Calculated properties

gaseous InCl(OMe), name: chloro(methoxo)indium
functional: binary-encounter-Bethe (BEB) theory on Hartree-Fock orbitals with an ωB97M-V threshold
remark: not checked against measurements
σ_max (total electron-impact ionization): 11.3 Å²
electron energy E_max at peak ionization cross section: 79 eV

gaseous SiMeBr, name: bromo(methyl)silicon
functional: binary-encounter-Bethe (BEB) theory on Hartree-Fock orbitals with an ωB97M-V threshold
remark: not checked against measurements
σ_max (total electron-impact ionization): 10.6 Å²
electron energy E_max at peak ionization cross section: 61 eV

gaseous WF4(OH), name: tetrafluoro(hydroxo)tungsten
functional: binary-encounter-Bethe (BEB) theory on Hartree-Fock orbitals with an ωB97M-V threshold
remark: not checked against measurements; Hartree-Fock's electronic state may differ from DFT's
σ_max (total electron-impact ionization): 8.76 Å²
electron energy E_max at peak ionization cross section: 118 eV

gaseous ZrF3(NH2), name: amidotrifluorozirconium
functional: binary-encounter-Bethe (BEB) theory on Hartree-Fock orbitals with an ωB97M-V threshold
remark: not checked against measurements; Hartree-Fock's electronic state may differ from DFT's
σ_max (total electron-impact ionization): 8.49 Å²
electron energy E_max at peak ionization cross section: 107 eV